Formula; Symmetry; Case; Functional; Remark; Highest atom-resolved magnetic moment [μB]; sum of local magnetic moments per 6-atom cell [μB]
hexagonal cobalt metal; P6₃/mmc, no. 194; unsupported nanowire of diameter 0.45 nm with its axis along [0001], made, 6 atoms per repeat; r2SCAN on rescaled PBEsol geometries; a lower magnetic state may have been missed; 2.09; 12.54